Q: What does r2SCAN, against HSE06's band edges give for Mo at the Nb position (Mo_Nb) in GeNb2O6 (No. 15)?
A: The defect's donor level, below the conduction-band bottom is 1.18 eV, the defect's acceptor level, above the valence-band top is 1.95 eV, the defect's deepest level, from the nearer band edge is 1.18 eV, the peak of the defect's emission is 0.91 eV and the defect's classical barrier to capture is 0.32 eV.

Task: estimate the r2SCAN, against HSE06's band edges result for Li in an interstitial position (Li_i) in zirconium silicate (No. 141).
Answer: defect's donor level, below the conduction-band bottom 1.17 eV and defect's deepest level, from the nearer band edge 1.17 eV

Q: What does r2SCAN, against HSE06's band edges give for Ge at the Se position (Ge_Se) in β-gallium(III) selenide (No. 9)?
A: The defect's donor level, below the conduction-band bottom is 2.09 eV, the defect's acceptor level, above the valence-band top is 1.43 eV, the defect's deepest level, from the nearer band edge is 0.67 eV, the peak of the defect's emission is 0.94 eV and the defect's classical barrier to capture is 0.45 eV.

Task: estimate the r2SCAN, against HSE06's band edges result for interstitial F in Sc4Hf3O12 (P-1).
Answer: defect's donor level, below the conduction-band bottom 4.55 eV and defect's acceptor level, above the valence-band top 1.47 eV

Task: estimate the r2SCAN+rVV10, against HSE06's band edges result for N in an interstitial position (N_i) in SnCdAg2S4 (No. 6).
Answer: defect's donor level, below the conduction-band bottom 0.26 eV and defect's deepest level, from the nearer band edge 0.16 eV

Task: estimate the a hydrogen-like model (on r2SCAN's band mass) result for Al in an interstitial position (Al_i) in indium disilicate (No. 12) (remark: a hydrogen-like estimate).
Answer: defect's donor level, below the conduction-band bottom 0.07 eV

Q: What does r2SCAN, against HSE06's band edges give for H in an interstitial position (H_i) in Pb3GeO5 (No. 4)?
A: The defect's donor level, below the conduction-band bottom is 0.62 eV, the defect's acceptor level, above the valence-band top is 2.69 eV, the defect's deepest level, from the nearer band edge is 0.62 eV and the formation energy of interstitial H⁺ at the valence-band top, from H2 gas is -1.26 eV.

Task: estimate the r2SCAN, against HSE06's band edges result for Cu in an interstitial position (Cu_i) in TaZn2N3 (No. 36).
Answer: defect's donor level, below the conduction-band bottom 0.32 eV and defect's deepest level, from the nearer band edge 0.36 eV